Simulation summary

| crystal | case | method | remark | result |
|---|---|---|---|---|
| hydroxylated α-quartz SiO2(0001) (9.7 geminal silanols/nm²) | etch step (*O)2SiF(OH) + HCl(g) → (*O)2SiClF + H2O(g) (HCl replacing OH), 1.44 nm² surface cell | HSE06-D3(BJ)//r2SCAN+rVV10 with a ωB97M-V cluster correction | r2SCAN+rVV10 missed its lab check on barriers | activation barrier (from the adsorbed state) 1.13 eV; transition-state energy (relative to the separated reactants) 0.88 eV; reverse barrier (from the adsorbed products) 0.71 eV; overall barrier (largest rise from any state to a later one, desorption included) 1.13 eV |
| amorphous In-Ga oxide (In:Ga = 1:2) | In atom (bonded to 6 O at 2.09 to 2.28 Å), defect-free, quenched sample 2 | LAK on r2SCAN geometries | such values missed their lab check, which had only other elements; a learned potential made the glass | quadrupole coupling C_Q of ¹¹⁵In 181 MHz |
| amorphous In-Ga-O with In:Ga = 1:1 | metal atom (of those within 4 Å) whose 1s level changes most at an O vacancy (charge +2) | r2SCAN | such values missed their lab check; a learned potential made the glass; some sites include a lasting rearrangement of the glass | size of the quadrupole coupling C_Q of ⁷¹Ga (mean over 6 sites where that is Ga) 18.2 MHz; size of the quadrupole coupling C_Q of ⁷¹Ga (lowest of 6 sites where that is Ga) 7.8 MHz; size of the quadrupole coupling C_Q of ⁷¹Ga (highest of 6 sites where that is Ga) 25.4 MHz; scatter (1σ) of the size of the quadrupole coupling C_Q of ⁷¹Ga (over 6 sites where that is Ga) 8.0 MHz |
| melt-quenched amorphous InGaZnO4 (quench rate 270 K/ps) | O atom (bonded to 2 In and 1 Ga; 2.99 Å from the defect) at an O vacancy (charge +2; the missing O was bonded to 1 In, 1 Ga and 1 Zn; nearest metals In at 1.9 Å, Zn at 2.0 Å, Ga at 2.5 Å, Ga at 3.1 Å and Ga at 3.3 Å) | r2SCAN | not checked against measurements; a learned potential made the glass; without the cell's charged background, about 0.2 eV higher per unit of positive charge; with the core hole its sign may differ | initial-state O 1s binding-energy shift (relative to its element's mean in the defect-free film) -0.39 eV; initial-state O 1s binding-energy shift (relative to the same atom without the defect) -0.11 eV |